First-principles data

DFT-LDA run on (1 1 0) MoB4 surface (Immm, no. 71), 10.1 Å thick film finished: work function = 5.32 eV
DFT-LDA run on Heusler MnNi2Sb (Fm-3m), (110) surface, 8.3 Å film finished: work function = 4.69 eV
DFT (PBE) run on (1 1 0) Heusler Ru2FeSi surface, 8.3 Å thick film finished: work function = 4.74 eV
DFT (PBEsol) run on TiFeSb (F-43m), (110) surface, 6.2 Å film finished: work function = 4.22 eV
DFT (PBEsol) run on (0001) MnCo2 surface (P-3m1, no. 164), 11.9 Å thick film (remark: doubtful) finished: work function = 4.96 eV
rev-vdW-DF2 run on (1 1 0) TiNbSi4 surface (F222, no. 22), 4.2 Å thick film finished: work function = 4.39 eV
DFT (PBEsol) run on (0001) α-Ti surface (P6_3/mmc, no. 194), 9.3 Å thick film finished: work function = 4.49 eV [experiment: work function 4.45 eV (hcp, (0001) face)]
r2SCAN meta-GGA run on (1 0 0) TiTaSiGe surface (Pmmn, no. 59), 5.4 Å thick film finished: work function = 4.25 eV
r2SCAN meta-GGA run on (10-10) Pd6GeSi2 surface (P-62m, no. 189), 11.3 Å thick film (remark: doubtful) finished: work function = 4.69 eV
DFT (PBEsol) run on (1 0 0) PtGeSe surface (Pca2_1, no. 29), 12.0 Å thick film finished: work function = 4.88 eV
DFT-LDA run on (1 1 0) YScN2 surface (P4/mmm, no. 123), 11.7 Å thick film finished: work function = 3.60 eV
DFT (PBE) run on (0 0 1) Al surface, 10.1 Å thick film finished: work function = 4.32 eV [experiment: work function 4.41 eV (fcc, (001) face)]
r2SCAN+D3(BJ) run on (1 1 0) β-LiPb surface (Pm-3m, no. 221), 7.4 Å thick film finished: work function = 3.98 eV
r2SCAN meta-GGA run on (10-10) Nb2AlC MAX phase surface, 13.5 Å thick film finished: work function = 4.02 eV
r2SCAN meta-GGA run on (1 1 0) TaVC2 surface (P4/mmm, no. 123), 6.5 Å thick film finished: work function = 3.74 eV
DFT (PBE) run on (1 1 0) ZrAlC2 surface (P4/mmm, no. 123), 11.4 Å thick film finished: work function = 4.05 eV
DFT-LDA run on Hf4S3Te3Se2, 2D sheet (remark: doubtful) finished: work function = 5.24 eV
DFT-LDA run on (0001) Ru surface, 10.7 Å thick film finished: work function = 5.33 eV [experiment: work function 5.52 eV (single crystal, (0001) face, photoemission)]
rSCAN run on PtTe2, tellurium-site phosphorus (P_Te) in a sheet, 12.5% P-doped (remark: doubtful) finished: work function = 4.79 eV
DFT (PBEsol) run on (0 1 0) PtSeTe surface (Cm, no. 8), 3.9 Å thick film finished: work function = 4.53 eV
r2SCAN+rVV10 run on NiPS4 (C2/m, no. 12), 2D sheet, 1-layer-thick film finished: work function = 5.83 eV
DFT (PBE) run on NiSi, (001) thin film, ca. 8 Å thick, outermost silicon exchanged for germanium finished: work function = 4.51 eV
DFT (PBEsol) run on (10-10) NiAs-type VP surface (P6_3/mmc, no. 194), 13.4 Å thick film finished: work function = 4.81 eV
DFT (PBEsol) run on (1 1 0) MnAu4 surface (I4/m, no. 87), 13.7 Å thick film finished: work function = 4.99 eV